Calculated properties

bare Si(100), with buckled dimers (p(2×2)), one impact of a neutral 15 eV Ar atom, incident along the normal, on a line that passes 1.79 Å from Si at the top and 0.84 Å from Si 1.4 Å below the top, slab at 0 K, depths below the host's highest atom, negative above it by r2SCAN molecular dynamics (remark: one trajectory, not a mean) => kinetic energy of the slab (at 1.3 fs) 0.00 eV, kinetic energy of the slab (at 8.9 fs) 0.00 eV, kinetic energy of the slab (at 16.6 fs) 0.01 eV, kinetic energy of the slab (at 24.5 fs) 0.12 eV, kinetic energy of the slab (at 33 fs) 0.60 eV, kinetic energy of the slab (at 42.6 fs) 1.78 eV